Q: What does DFT-LDA give for polar orthorhombic (Pca21) Hf0.5Zr0.5O2 with uncompensated vacancies on 1.56% of the O sites (clamped to the polar phase's (001) plane at +2% biaxial strain, in its own lowest orientation, one quasi-random Hf16Zr16O63 cell) (remark: not checked against measurements)?
A: The smallest pseudocubic lattice constant is 4.925 angstrom, the intermediate pseudocubic lattice parameter is 5.097 angstrom and the length of the longest pseudocubic cell edge is 5.301 angstrom.